DFT results

HSE06 run on zirconium selenide ZrSe2 [P-3m1] finished: magnetic moment = 0.00 μB/atom
r²SCAN run on intermetallic YPu2 [P6/mmm] finished: formation energy = -0.01 eV/atom
LDA run on copper telluride Cu2Te [P-3m1], (0001) face finished: work function = 4.23 eV
r²SCAN run on potassium bismuth protactinium oxide K2BiPaO6 [P4/mmm] (remark: the crystal is unstable) finished: energy to give off O2 = 0.98 eV per molecule
RPBE run on Hf7Rh2B11 [Cmcm], (010) surface finished: adsorption energy of O by RPBE = -0.60 eV, adsorption energy of OH by RPBE = -0.14 eV, adsorption energy of O less that of OH by RPBE = -0.46 eV
r²SCAN run on Zr4TiGe3 [I4/mcm] finished: volume = 18.8 Å³/atom
r²SCAN run on TmHfN2 [R-3m] finished: volume = 12.4 Å³/atom
r²SCAN run on intermetallic NbAl [P4/mmm] finished: magnetic moment = 0.00 μB/atom
r2SCAN+U run on YMnO3 [P63cm] (remark: the magnetic order is undecided) finished: magnetic moment = 0.27 μB/atom [measured: YMnO3 (hexagonal, P63cm): saturation moment per atom 0.04 μB (in a saturating field, average per Mn over oxygen-deficient strained film on Al2O3 with coexisting ferromagnetic and antiferromagnetic regions, SQUID magnetometry)]
r²SCAN run on zirconium thallium carbide Zr7Tl2C6 [R-3m] finished: volume = 15.3 Å³/atom
r2SCANh run on lutetium silver tantalum oxide Lu11AgTa4O28 [P1], non-spin-polarized finished: density = 9.59 g/cm³
r2SCAN+rVV10 run on intermetallic In8Bi (110) [I4/mmm] finished: work function = 4.09 eV
r²SCAN run on lead hafnium oxide Pb2HfO6 [P2/c] finished: formation energy = -1.89 eV/atom
r²SCAN run on MgFeSi2N4 [P2_1] finished: density = 3.81 g/cm³, energy above competing phases = 45 meV/atom, cohesive energy = 5.40 eV/atom
GGA-PBEsol run on intermetallic ScZr2Pd2 [I4/mmm] finished: density = 7.84 g/cm³, energy above competing phases = 10 meV/atom, states at Fermi level = 0.80 per eV per atom
r2SCAN+U run on vanadium molybdenum oxide VMoO5 [Pnma], (101) face, on: cation finished: adsorption energy of H2O on a metal or metalloid ion = -0.82 eV, adsorption energy of NH3 on a metal or metalloid ion = -1.03 eV, adsorption energy of H2O on a metal or metalloid ion less that of NH3 = 0.20 eV
r2SCAN+rVV10 run on Li2Mg2Hg3Al2S9 (-111) [P1] finished: surface energy = 0.61 J/m2
r2SCAN+rVV10 run on Nb2SiS6 [P-3m1] finished: bulk modulus = 49 GPa
HSE06 run on radium tin oxide RaSn2O5 [Cmce] finished: calculated least direct gap = 3.18 eV, calculated band gap with spin-orbit coupling = 3.18 eV, density = 7.51 g/cm³, energy above competing phases = 75 meV/atom
r2SCAN+rVV10 run on Ge2(SO3)(SeO3)3 (11-20) [R-3] finished: surface energy = 1.00 J/m2
r²SCAN run on Ti4Cu15O [P-3] finished: magnetic moment = 0.00 μB/atom
r2SCAN+rVV10 run on Ac4PoTe5 [Pmc21] finished: volume = 37.9 Å³/atom
r2SCAN+rVV10 run on barium neodymium sulfide BaNd2S4 [Pnma] finished: shear modulus = 28 GPa, Young's modulus = 69 GPa
r²SCAN run on BaSc2ZrS6 [C2/m] finished: electronic permittivity by r2SCAN = 5.57